{"formula": "SrSi2", "sg": "P4332", "case": "r2SCAN structure", "xc": "r²SCAN", "remark": "its Fermi surface is small, so slight doping could change this greatly; it has a gap, or nearly one, in some functional, so may be no metal", "ρλ at constant λ [×10⁻¹⁶ Ω m²]": 275}
{"formula": "CaCu5-type YCu5", "sg": "P6/mmm", "case": "r2SCAN structure", "xc": "LAK", "ρλ along the a axis at constant λ [×10⁻¹⁶ Ω m²]": 13.4, "product of bulk resistivity and electron mean free path for current along c, with constant mean free path [×10⁻¹⁶ Ω m²]": 6.11, "ratio λ/⟨σ⟩ of mean free path to direction-averaged conductivity (constant λ) [×10⁻¹⁶ Ω m²]": 9.60}
{"formula": "β-WB", "sg": "Cmcm", "case": "r2SCAN structure, axes c < a < b", "xc": "r²SCAN + SOC", "ρλ along the a axis at constant λ [×10⁻¹⁶ Ω m²]": 9.34, "product of bulk resistivity and electron mean free path for current along b, with constant mean free path [×10⁻¹⁶ Ω m²]": 7.86, "product of bulk resistivity and electron mean free path for current along c, with constant mean free path [×10⁻¹⁶ Ω m²]": 5.73, "ratio λ/⟨σ⟩ of mean free path to direction-averaged conductivity (constant λ) [×10⁻¹⁶ Ω m²]": 7.34}
{"formula": "tetragonal Cu2As", "sg": "#129", "case": "r2SCAN structure", "xc": "LAK", "ρλ along the a axis at constant λ [×10⁻¹⁶ Ω m²]": 9.42, "product of bulk resistivity and electron mean free path for current along c, with constant mean free path [×10⁻¹⁶ Ω m²]": 13.8, "ratio λ/⟨σ⟩ of mean free path to direction-averaged conductivity (constant λ) [×10⁻¹⁶ Ω m²]": 10.5}
{"formula": "V3Ga2N", "sg": "P4132", "case": "r2SCAN structure", "xc": "r²SCAN + SOC", "remark": "a lower, magnetic state may exist", "ρλ at constant λ [×10⁻¹⁶ Ω m²]": 43.1}
{"formula": "V2GaC MAX phase", "case": "r2SCAN structure", "xc": "PBEsol", "ρλ along the a axis at constant λ [×10⁻¹⁶ Ω m²]": 10.1, "product of bulk resistivity and electron mean free path for current along c, with constant mean free path [×10⁻¹⁶ Ω m²]": 18.0, "ratio λ/⟨σ⟩ of mean free path to direction-averaged conductivity (constant λ) [×10⁻¹⁶ Ω m²]": 11.8}
{"formula": "C40 VSi2", "xc": "r²SCAN + SOC", "remark": "not checked against measurements", "ρλ along the a axis at constant λ [×10⁻¹⁶ Ω m²]": 18.1, "product of bulk resistivity and electron mean free path for current along c, with constant mean free path [×10⁻¹⁶ Ω m²]": 16.5, "product of bulk resistivity and electron mean free path, averaged over current directions, with constant mean free path [×10⁻¹⁶ Ω m²]": 17.5}
{"formula": "shandite-type Pd3Pb2Se2", "case": "r2SCAN structure", "xc": "r²SCAN", "ρλ along the a axis at constant λ [×10⁻¹⁶ Ω m²]": 44.9, "product of bulk resistivity and electron mean free path for current along c, with constant mean free path [×10⁻¹⁶ Ω m²]": 36.4, "ratio λ/⟨σ⟩ of mean free path to direction-averaged conductivity (constant λ) [×10⁻¹⁶ Ω m²]": 41.7}
{"formula": "delta′-Al3Li", "sg": "#221", "case": "r2SCAN structure", "xc": "r²SCAN", "ρλ at constant λ [×10⁻¹⁶ Ω m²]": 8.17}
{"formula": "Li13Sn5", "sg": "P-3m1", "case": "r2SCAN structure", "xc": "r²SCAN + SOC", "ρλ along the a axis at constant λ [×10⁻¹⁶ Ω m²]": 21.2, "product of bulk resistivity and electron mean free path for current along c, with constant mean free path [×10⁻¹⁶ Ω m²]": 45.2, "ratio λ/⟨σ⟩ of mean free path to direction-averaged conductivity (constant λ) [×10⁻¹⁶ Ω m²]": 25.8}
{"formula": "tetragonal LuAu4", "sg": "#87", "case": "r2SCAN structure", "xc": "PBEsol", "ρλ along the a axis at constant λ [×10⁻¹⁶ Ω m²]": 16.7, "product of bulk resistivity and electron mean free path for current along c, with constant mean free path [×10⁻¹⁶ Ω m²]": 15.5, "ratio λ/⟨σ⟩ of mean free path to direction-averaged conductivity (constant λ) [×10⁻¹⁶ Ω m²]": 16.3}
{"formula": "orthorhombic HfNiSi", "sg": "#62", "case": "r2SCAN structure, axes b < a < c", "xc": "r²SCAN + SOC", "ρλ along the a axis at constant λ [×10⁻¹⁶ Ω m²]": 142, "product of bulk resistivity and electron mean free path for current along b, with constant mean free path [×10⁻¹⁶ Ω m²]": 96.1, "product of bulk resistivity and electron mean free path for current along c, with constant mean free path [×10⁻¹⁶ Ω m²]": 124, "ratio λ/⟨σ⟩ of mean free path to direction-averaged conductivity (constant λ) [×10⁻¹⁶ Ω m²]": 117}
{"formula": "LuCoGa5", "sg": "P4/mmm", "case": "r2SCAN structure", "xc": "LAK", "ρλ along the a axis at constant λ [×10⁻¹⁶ Ω m²]": 14.1, "product of bulk resistivity and electron mean free path for current along c, with constant mean free path [×10⁻¹⁶ Ω m²]": 30.7, "ratio λ/⟨σ⟩ of mean free path to direction-averaged conductivity (constant λ) [×10⁻¹⁶ Ω m²]": 17.2}
{"formula": "orthorhombic PdSi", "xc": "r²SCAN + SOC", "remark": "not checked against measurements", "ρλ along the a axis at constant λ [×10⁻¹⁶ Ω m²]": 11.0, "product of bulk resistivity and electron mean free path for current along b, with constant mean free path [×10⁻¹⁶ Ω m²]": 15.5, "product of bulk resistivity and electron mean free path for current along c, with constant mean free path [×10⁻¹⁶ Ω m²]": 16.5, "product of bulk resistivity and electron mean free path, averaged over current directions, with constant mean free path [×10⁻¹⁶ Ω m²]": 13.9}
{"formula": "CrB-type VB", "xc": "r²SCAN + SOC", "remark": "not checked against measurements", "ρλ along the a axis at constant λ [×10⁻¹⁶ Ω m²]": 18.1, "product of bulk resistivity and electron mean free path for current along b, with constant mean free path [×10⁻¹⁶ Ω m²]": 12.0, "product of bulk resistivity and electron mean free path for current along c, with constant mean free path [×10⁻¹⁶ Ω m²]": 11.9, "product of bulk resistivity and electron mean free path, averaged over current directions, with constant mean free path [×10⁻¹⁶ Ω m²]": 13.5}
{"formula": "monoclinic MoAl4", "sg": "#8", "case": "r2SCAN structure, axes c < a < b", "xc": "HSE06", "ratio λ/⟨σ⟩ of mean free path to direction-averaged conductivity (constant λ) [×10⁻¹⁶ Ω m²]": 37.5}
{"formula": "tetragonal Hf3Si2", "sg": "#127", "case": "r2SCAN structure", "xc": "PBEsol", "ρλ along the a axis at constant λ [×10⁻¹⁶ Ω m²]": 15.7, "product of bulk resistivity and electron mean free path for current along c, with constant mean free path [×10⁻¹⁶ Ω m²]": 11.1, "ratio λ/⟨σ⟩ of mean free path to direction-averaged conductivity (constant λ) [×10⁻¹⁶ Ω m²]": 13.8}
{"formula": "orthorhombic TiNiSi", "sg": "Pnma", "case": "r2SCAN structure, axes b < a < c", "xc": "PBEsol", "ρλ along the a axis at constant λ [×10⁻¹⁶ Ω m²]": 120, "product of bulk resistivity and electron mean free path for current along b, with constant mean free path [×10⁻¹⁶ Ω m²]": 79.1, "product of bulk resistivity and electron mean free path for current along c, with constant mean free path [×10⁻¹⁶ Ω m²]": 125, "ratio λ/⟨σ⟩ of mean free path to direction-averaged conductivity (constant λ) [×10⁻¹⁶ Ω m²]": 103}
{"formula": "C15 TiCr2", "xc": "HSE06", "remark": "not checked against measurements; this method has a lower state, which isn't used", "ρλ at constant λ [×10⁻¹⁶ Ω m²]": 13.5}
{"formula": "monoclinic Ca2Pd2Ga", "sg": "#15", "case": "r2SCAN structure, axes b < c < a", "xc": "HSE06", "ratio λ/⟨σ⟩ of mean free path to direction-averaged conductivity (constant λ) [×10⁻¹⁶ Ω m²]": 33.8}
{"formula": "hexagonal ZrOsGe", "sg": "#189", "case": "r2SCAN structure", "xc": "r²SCAN", "ρλ along the a axis at constant λ [×10⁻¹⁶ Ω m²]": 35.1, "product of bulk resistivity and electron mean free path for current along c, with constant mean free path [×10⁻¹⁶ Ω m²]": 7.54, "ratio λ/⟨σ⟩ of mean free path to direction-averaged conductivity (constant λ) [×10⁻¹⁶ Ω m²]": 15.8}
{"formula": "ZrTe3", "sg": "P21/m", "case": "r2SCAN structure, axes b < a < c", "xc": "r²SCAN + SOC", "remark": "without dispersion, so weakly bound layers or chains may lie too far apart", "ratio λ/⟨σ⟩ of mean free path to direction-averaged conductivity (constant λ) [×10⁻¹⁶ Ω m²]": 43.7}
{"formula": "orthorhombic La2InSi2", "sg": "#55", "case": "r2SCAN structure, axes c < a < b", "xc": "r²SCAN", "ρλ along the a axis at constant λ [×10⁻¹⁶ Ω m²]": 66.3, "product of bulk resistivity and electron mean free path for current along b, with constant mean free path [×10⁻¹⁶ Ω m²]": 47.4, "product of bulk resistivity and electron mean free path for current along c, with constant mean free path [×10⁻¹⁶ Ω m²]": 18.1, "ratio λ/⟨σ⟩ of mean free path to direction-averaged conductivity (constant λ) [×10⁻¹⁶ Ω m²]": 32.8}
{"formula": "B2 ScPd", "case": "r2SCAN structure", "xc": "HSE06", "ρλ at constant λ [×10⁻¹⁶ Ω m²]": 7.82}
{"formula": "beta-brass (CuZn)", "sg": "Pm-3m", "xc": "PBEsol", "remark": "not checked against measurements", "ρλ at constant λ [×10⁻¹⁶ Ω m²]": 7.05}
{"formula": "orthorhombic Ca2Cu", "sg": "#62", "case": "r2SCAN structure, axes b < a < c", "xc": "r²SCAN", "remark": "without dispersion, so weakly bound layers or chains may lie too far apart", "ρλ along the a axis at constant λ [×10⁻¹⁶ Ω m²]": 22.1, "product of bulk resistivity and electron mean free path for current along b, with constant mean free path [×10⁻¹⁶ Ω m²]": 17.5, "product of bulk resistivity and electron mean free path for current along c, with constant mean free path [×10⁻¹⁶ Ω m²]": 20.2, "ratio λ/⟨σ⟩ of mean free path to direction-averaged conductivity (constant λ) [×10⁻¹⁶ Ω m²]": 19.8}
{"formula": "orthorhombic Li2La2Ge3", "sg": "#63", "case": "r2SCAN structure, axes a < c < b", "xc": "r²SCAN + SOC", "ρλ along the a axis at constant λ [×10⁻¹⁶ Ω m²]": 63.0, "product of bulk resistivity and electron mean free path for current along b, with constant mean free path [×10⁻¹⁶ Ω m²]": 180, "product of bulk resistivity and electron mean free path for current along c, with constant mean free path [×10⁻¹⁶ Ω m²]": 62.8, "ratio λ/⟨σ⟩ of mean free path to direction-averaged conductivity (constant λ) [×10⁻¹⁶ Ω m²]": 80.3}
{"formula": "PdIn", "sg": "Pm-3m", "case": "r2SCAN structure", "xc": "r²SCAN + SOC", "ρλ at constant λ [×10⁻¹⁶ Ω m²]": 9.06}
{"formula": "hexagonal Mg3Ir", "sg": "#185", "case": "r2SCAN structure", "xc": "PBEsol", "ρλ along the a axis at constant λ [×10⁻¹⁶ Ω m²]": 17.3, "product of bulk resistivity and electron mean free path for current along c, with constant mean free path [×10⁻¹⁶ Ω m²]": 15.7, "ratio λ/⟨σ⟩ of mean free path to direction-averaged conductivity (constant λ) [×10⁻¹⁶ Ω m²]": 16.7}
{"formula": "α-NbPd3", "case": "r2SCAN structure", "xc": "LAK", "ρλ along the a axis at constant λ [×10⁻¹⁶ Ω m²]": 11.3, "product of bulk resistivity and electron mean free path for current along c, with constant mean free path [×10⁻¹⁶ Ω m²]": 20.6, "ratio λ/⟨σ⟩ of mean free path to direction-averaged conductivity (constant λ) [×10⁻¹⁶ Ω m²]": 13.3}
{"formula": "tetragonal YCu2Si2", "sg": "#139", "xc": "RPBE", "remark": "not checked against measurements", "ρλ along the a axis at constant λ [×10⁻¹⁶ Ω m²]": 17.7, "product of bulk resistivity and electron mean free path for current along c, with constant mean free path [×10⁻¹⁶ Ω m²]": 14.6, "product of bulk resistivity and electron mean free path, averaged over current directions, with constant mean free path [×10⁻¹⁶ Ω m²]": 16.5}
{"formula": "tetragonal LuNi2B2C", "sg": "#139", "case": "r2SCAN structure", "xc": "LAK", "ρλ along the a axis at constant λ [×10⁻¹⁶ Ω m²]": 9.76, "product of bulk resistivity and electron mean free path for current along c, with constant mean free path [×10⁻¹⁶ Ω m²]": 9.73, "ratio λ/⟨σ⟩ of mean free path to direction-averaged conductivity (constant λ) [×10⁻¹⁶ Ω m²]": 9.75}